crystal	space group	theory	remark	enthalpy of formation [eV atom⁻¹]
Ir₆RuTi	P4/mmm	AM05	-	-0.34
Ge₃Pb₂Si₃	Amm2	mBEEF	-	0.26
Cs4Li4Te3Se	I4mm	optB88-vdW	doubtful: it includes the strain energy of another functional's geometry	-1.21
AlAsNi₆	P4/mmm	hybrid DFT (HSE06)	doubtful: it includes the strain energy of another functional's geometry	-0.29
MoPdTi₂	Fm3̄m	MS2	-	-0.42
LuTaO₄ (lutetium tantalate)	I4₁/a	DFT-LDA	doubtful: it includes the strain energy of another functional's geometry	-3.60
Ba₃N₃Ta	Cmcm	DFT (r2SCAN)	-	-0.98
CN₃NbW₃	P3m1	DFT-LDA	-	-0.65